Task: estimate the optB88-vdW result for Ti2Ta5Hf (I4/mmm).
Answer: DOS near E_F (about ±0.2 eV) 1.774 states/eV per atom

Q: What does DFT-HSE06 give for Ba₂CaNbO₆ (C2/m) (-1.5% uniaxial strain along [100])?
A: The DOS near E_F (about ±0.2 eV) is 0.682 states/eV per atom, the energy difference ΔE with respect to the unstrained lattice is 0.770 meV atom⁻¹ and the uniaxial stress (tension positive) is -1.710 GPa.

Q: What does DFT (LDA) give for WAg8 (I4/mmm)?
A: The DOS near E_F (about ±0.2 eV) is 0.511 states/eV per atom.

Q: What does DFT (LDA) give for NbAu2 (I4/mmm)?
A: The DOS near E_F (about ±0.2 eV) is 0.714 states/eV per atom and the mean Fermi velocity ⟨v_F⟩ is 3.488 10⁵ m/s.

Q: What does DFT-r2SCAN give for BCu₂Pt₄Sc₂ (I4/mmm)?
A: The DOS near E_F (about ±0.2 eV) is 0.499 states/eV per atom.

Q: What does SOGGA give for Al₃CuLa (I4mm) (on the lattice of LaAuAl3)?
A: The DOS near E_F (about ±0.2 eV) is 0.287 states/eV per atom, the ħω_p (directional average) is 4.167 eV, the ħω_p,ab is 4.411 eV, the intraband plasma frequency ω_p (E ∥ c) is 3.628 eV, the ρ_0λ averaged over transport directions is 20.62 10⁻¹⁶ Ω m² and the ρλ perpendicular to the c-axis is 18.93 10⁻¹⁶ Ω m².

Task: estimate the DFT-HSE06 result for Mo₃Ni₂ (C2/m) (on the lattice of Fe3Ni2).
Answer: DOS near E_F (about ±0.2 eV) 0.332 states/eV per atom

Task: estimate the DFT-r2SCAN result for CrMn₂Si (Fm-3m) (on the lattice of WMn2Si) (remark: doubtful).
Answer: DOS near E_F (about ±0.2 eV) 1.105 states/eV per atom, mean Fermi velocity ⟨v_F⟩ 2.625 10⁵ m/s, spin polarization near E_F -49.88 % and maximum local spin moment 2.939 μ_B

Task: estimate the DFT-PBEsol result for V2TaSn (Cmcm) (-0.75% biaxial strain in the (001) plane).
Answer: DOS near E_F (about ±0.2 eV) 0.859 states/eV per atom, energy difference ΔE with respect to the unstrained lattice 1.837 meV atom⁻¹ and mean in-plane stress (negative in compression) -2.353 GPa

Task: estimate the rev-vdW-DF2 result for Hf₃N₄V (Pmm2).
Answer: DOS near E_F (about ±0.2 eV) 0.465 states/eV per atom

Task: estimate the PBEsol+SOC result for InGe (Fd-3m).
Answer: DOS near E_F (about ±0.2 eV) 0.533 states/eV per atom

Q: What does rVV10 give for VSnS2Se2 (P-3m1) (+2% biaxial strain in the (0001) plane, other dimensions held)?
A: The DOS near E_F (about ±0.2 eV) is 0.405 states/eV per atom, the spin polarization near E_F is 79.92 %, the maximum local spin moment is 1.269 μ_B, the energy difference ΔE with respect to the unstrained lattice is 7.924 meV atom⁻¹ and the mean in-plane stress (negative in compression) is 2.599 GPa.

Q: What does DFT-PBEsol give for CuNbNi₆ (Cmmm) (-3% biaxial strain in the (001) plane)?
A: The DOS near E_F (about ±0.2 eV) is 0.976 states/eV per atom, the energy difference ΔE with respect to the unstrained lattice is 23.73 meV atom⁻¹ and the mean in-plane stress (negative in compression) is -11.38 GPa.

Q: What does AM05 give for RuRh2Al3 (P4/mmm)?
A: The DOS near E_F (about ±0.2 eV) is 0.271 states/eV per atom.

Task: estimate the DFT-PBEsol result for V8Pd (I4/mmm) (at 3 GPa).
Answer: DOS near E_F (about ±0.2 eV) 1.011 states/eV per atom

Q: What does DFT-r2SCAN give for CrFePt₂ (I-4m2)?
A: The DOS near E_F (about ±0.2 eV) is 0.686 states/eV per atom, the mean Fermi velocity ⟨v_F⟩ is 3.168 10⁵ m/s, the spin polarization near E_F is -60.86 % and the maximum local spin moment is 3.340 μ_B.